Ag_Ti defect at a depth of 1.0 Å in Si-terminated C49-TiSi2(021), a < c < b, off-site Ag after relaxation by rev-vdW-DF2 (remark: this method missed its lab check on pure metals; the real surface would probably be partly covered by its own adatoms) → substitution energy of Ag for Ti relative to bulk Ag and bulk Ti 2.45 eV, seg. energy (ref. like site at depth 4.5 Å, negative favors this site) -1.68 eV
near-surface O diffusion into the Al-terminated NiAl(100) slab, 1.5 × 10¹⁴ O atoms/cm², migration from the most favorable site no deeper than 2.15 Å to the most favorable one 2.15–4.3 Å deep by RPBE on rescaled rev-vdW-DF2 geometries (remark: not checked against measurements) → overall activation energy (no ZPE) 0.51 eV
monolayer WS2 on a polar monolayer of α-In2Se3, √7×√7 on 2×2 cells, rotated by 19°, the polar layer strained to fit, as the polar layer's dipole switches from away from WS2 to toward it by optB86b-vdW (remark: not checked against measurements; sensitive to the choice of valence shells) → energy change ΔE 1.17 meV/Å²
gallium phosphide (GaP) (F-43m), under (111)[1-10] shear, all other stress components relaxed by r²SCAN (remark: on a k-mesh that may miss the band edges) → calculated band-gap energy under 38.5% shear deformation 0.00 eV
hydroxylated wurtzite ZnO(0001) (5.6 bridging OH/nm²), surface Zn atom (bonded to 3 O, and to Cl of the adsorbate; 1.3 Å below the adsorbate-free surface's top heavy atom; one of 2 alike) beside reacted TaCl5 (split into Cl4Ta (on O and Zn) and Cl (on Zn)), adsorbate coverage of 0.92 per nm² by r2SCAN on r2SCAN+rVV10 geometries (remark: the slab has an unscreened polarization field; other products may be lower) → ground-state q_Bader(Zn) 1.25 e, final-state Bader charge of Zn, including the core-hole charge 1.83 e
β-Ga2O3 (C2/m), Ca on Ga's site next to a vacancy of O, on the O site with 3 Ga neighbours at a mean 1.91 Å and the Ga site with 6 O neighbours at a mean 2.00 Å, net spin 1 μB at charge +2 and 0 μB at charge +1, in a metastable form at charge +2 by DD-r2SCAN (remark: the carrier changes its orbital on the way; the host also self-traps holes; from an extrapolated curve; such barriers missed their lab check, and real ones can be far lower) → classical hole capture barrier at charge +1 from the configuration coordinate diagram 0.01 eV
amorphous phase of In-Ga-Zn-O with 3:2:1 cation stoichiometry, O atom (neighbours Ga at 1.89 Å (which has 4 O), In at 2.22 Å (6 O), Zn at 2.25 Å (5 O), In at 2.46 Å (6 O), In at 2.54 Å (4 O); 3.01 Å from the defect) at an O vacancy (charge 0; the missing O was bonded to 1 In, 1 Ga and 1 Zn; nearest metals In at 1.8 Å, Ga at 2.5 Å, Zn at 2.6 Å, Zn at 2.7 Å and In at 3.3 Å) by LAK on r2SCAN geometries (remark: such values missed their lab check; a learned potential made the glass; it may ionize in a larger cell) → ¹⁷O QCC (C_Q) 3.40 MHz, asymmetry parameter η of the electric field gradient tensor 0.21
reaction MoCp(CO)2(NO)* → MoCp(CO)2* + NO* on Mo(321) precovered with 10.8 NH per nm², surface cell area 1.67 nm² by harmonic transition-state theory on optB88-vdW//rev-vdW-DF2 (remark: the same calculation in rev-vdW-DF2 missed its lab check on clean surfaces' barriers; the surface itself rearranges; an adsorbed state may be short-lived; it may split as it lands; the barrier may be far too high, as the path may not begin at the reactant's lowest pose; only an estimate, as no saddle converged; may be too fast, as any rise to the separated fragments isn't counted) → log10(k_1/s⁻¹), forward step, T = 200 °C -2.8, log10(k_1/s⁻¹), forward step, T = 300 °C -0.6, log10(k_1/s⁻¹), forward step, T = 400 °C 1.0
hydroxyl-terminated monoclinic HfO2(-111) with 2.3 terminal and 2.3 bridged OH per nm², band of the O-H stretch of hydrogen-bonded OH bonded to two Hf (the higher in wavenumber of 2 such; one mode per cell) at the reacting site after the step O-H* + MoF6 → O-MoF5* + HF, cell area 1.3 nm² by PBEsol (remark: other bonds also changed, which the equation doesn't show; the product may have lower forms) → average interatomic distance in the bonds that stretch 0.980 angstrom
Ge(100)-(2×1):H with one H per dimer atom, etch step (*Ge)2(*GeH)GeBr + HF(g) → (*Ge)2GeBrF + *GeH2 (HF breaking the Ge-Ge dimer bond), 1.28 nm² surface cell by transition-state theory on HSE06-D3(BJ)//r2SCAN+rVV10 (remark: r2SCAN+rVV10 missed its lab check on barriers) → log10 of the reaction rate per free site in s⁻¹ from the gas phase at 1 Torr and 25 °C -19.0, log10 of the reaction rate per free site in s⁻¹ from the gas phase at 1 Torr and 250 °C -9.5, log10 of the reaction rate per free site in s⁻¹ from the gas phase at 1 Torr and 600 °C -4.3, log10 of the rate constant in s⁻¹ for passage from the adsorbed state through the TS at 25 °C -14.3, log10 of the rate constant in s⁻¹ for passage from the adsorbed state through the TS at 250 °C -2.8, log10 of the rate constant in s⁻¹ for passage from the adsorbed state through the TS at 600 °C 3.3
zinc selenide (ZnSe), In replacing Zn, charge +1, atom: Zn with 4 Se at 2.44 to 2.49 Å, 4.1 Å from the defect by r²SCAN → Zn Bader charge q (ground state) 0.80 e, change in Zn Bader charge relative to the perfect crystal 0.00 e
diamond cubic Si (Fd-3m), Bi on Si's site next to Pt on Si's site, charge 0, spin 1/2, about Cs symmetry, nucleus: Si with 4 Si at 2.34 to 2.36 Å, 3.61 Å from the atom with the most spin, mean of 2 alike by PBEsol on HSE06 geometries (remark: the ground state is unsure; the isotropic part lacks core polarization) → Si-29 contact hyperfine constant -9.18 MHz, silicon-29 dipolar hyperfine coupling constant (A∥ − A_iso)/2 -1.97 MHz